- strontium arsenide (SrAs) (P6̄2m): DFT-PBE theoretical Eg 0.0 eV
- cesium platinum iodide (Cs₂PtI₅) (P4/mmm): DFT-HSE06 theoretical Eg 0.9 eV